Simulation summary

[PBEsol] tetragonal BaAg₂BiAs (100) (space group P4/nmm), thickness t = 4.7 Å: γ_surf = 0.66 J m-2